Compound & Space group & System & Method & Remark & Carbon-13 contact hyperfine coupling [MHz] & b(¹³C) (where A∥ = a + 2b) [MHz] & ∫(ρ↑ − ρ↓) dV over the atom's Voronoi cell [electrons] \\
\hline
3C-CSi & F$\bar{4}$3m, #216 & vanadium dopant on a silicon site, 3C polytype, charge -1, spin 1, about Td symmetry, nucleus: C with 4 Si at 1.88 to 1.90 Å, 3.61 Å from the atom with the most spin, mean of 12 alike & PBEsol on HSE06 geometries & not a gapped ground state in this method & 2.18 & 0.27 & 0.002 \\